[r²SCAN on r²SCAN+rVV10 geometries] clean Rh(111) surface, surface Rh atom (bonded to H and 9 Rh; level with the adsorbate-free surface's top heavy atom; one of 3 alike) beside reacted HI (split into I (on Rh) and H (on Rh)), θ = 1.01 nm⁻² (remark: other products may be lower): net Bader charge of the rhodium atom in the ground state = 0.00 e, Bader charge on Rh in the core-hole state, including the charge of the hole = -0.12 e, spread of the Rh 3d5/2 initial-state shifts across like atoms (highest minus lowest) = 0.07 eV
[DD-r²SCAN] indium gallium zinc oxide [P2/m, monoclinic], Sn_{Ga}-N_{O}, no cation disorder, O site with first shell of 2 Ga + 2 Zn at mean distance 2.03 Å, net spin moment 1 μB in charge state +3 and 0 μB in charge state +2 (remark: one charge is never the lowest (negative U); the pair isn't bound at some charges): generalised configuration coordinate offset ΔQ between the +3 and +2 charge states = 3.33 amu^½ Å, largest atomic displacement between the +3 and +2 charge states = 0.26 Å
[r2SCAN] S on the Si site at the tetragonal MoSi2(110)/Ti(0001) coincidence interface, substituted for Si at a distance of 1.0 Å from the interface, solute areal density 1/(0.71 nm²), lattice-matched with 4:9 surface cells at a relative rotation of 0.1°, Ti lattice strained 2.8% and 2.5% (remark: not checked against measurements; an idealized interface, with no sites tried inside the Ti; a lower structure may exist; a lower, rearranged form isn't counted): solute segregation energy, referenced to a substitutional site in bulk MoSi2 (negative values favour segregation) = -1.20 eV
[r2SCAN] carbon [Fd-3m, cubic], H_{i}-Be_{C}, ground-state structure at each charge state q: relaxation volume in charge state 0 = 6.3 Å³, lower bound over defect orientations of the formation energy change per unit tensile biaxial strain in the (001) plane, defect charge 0 = -330 meV/%, max. slope of formation energy vs. (001) biaxial tensile strain across orientational variants of the defect, charge 0 = -287 meV/%, strain derivative of the defect formation energy for uniaxial stress along [110] (tensile strain positive), charge state 0, minimum over defect orientations = -202 meV/%, maximum ∂E_form/∂ε over orientations, uniaxial tension along [110] with lateral relaxation, charge state 0 = -93 meV/%
[PBE0-D3(BJ)/SMD//B3LYP-D4] aqueous Si-O bond cleavage of SiF3-OAl(OH)3⁻ (Al silicate cluster model) by HF, plus 3 explicit H2O, etchant conc. 1 M, proceeding associatively on a path other than the lowest found (remark: this method missed its lab check; the metal has fewer neighbors than in many solids, so may react far more easily than its film; the metal may hold too few waters; forms with a further bridge, which can be much lower, were left out): ΔG‡(25 °C, largest rise from reactants or any earlier minimum) = 37.9 kJ/mol
[transition-state theory with Eckart tunneling on PW6B95-D3(BJ)//ωB97X-D3(BJ)] gas-phase reaction TiFI3 + HF → TiF2I2 + HI (remark: the same calculation in ωB97M-V missed its lab check on rates): log10 of the bimolecular rate constant in cm³/(molecule·s) at 100 °C (high-pressure limit) = -17.6, log10 of the bimolecular rate constant in cm³/(molecule·s) at 200 °C (high-pressure limit) = -16.5, log10 of the bimolecular rate constant in cm³/(molecule·s) at 300 °C (high-pressure limit) = -15.8, log10 of the bimolecular rate constant in cm³/(molecule·s) at 400 °C (high-pressure limit) = -15.2
[G0W0@ωB97X-D3(BJ)//ωB97X-D3(BJ)] gaseous Nb(tBu)Cl4, name: (tert-butyl)tetrachloroniobium (remark: not checked against measurements): ionization energy of occupied level 7, counted from the highest, degenerate levels grouped = 13.2 eV, ionization energy of occupied level 8, counted from the highest, degenerate levels grouped = 13.5 eV, ionization energy of occupied level 9, counted from the highest, degenerate levels grouped = 13.8 eV, ionization energy of occupied level 10, counted from the highest, degenerate levels grouped = 13.9 eV, ionization energy of occupied level 11, counted from the highest, degenerate levels grouped = 14.2 eV, ionization energy of occupied level 12, counted from the highest, degenerate levels grouped = 14.6 eV
[rev-vdW-DF2] bare TiN(100), ordered monolayer of the sulfonic acid C4H10O3S (R-SO3H → RSO3* + ½ H2, R = butyl), 3.74 molecules per nm², 1 per cell (remark: not checked against measurements): grafting energy per molecule from the vapour onto the ungrafted surface (favourable when negative) = -2.84 eV, areal reaction energy ΔE/A (uncoated surface and gas as reference, ΔE < 0 favorable) = -10.6 eV/nm², work function of the unfunctionalized surface = 3.20 eV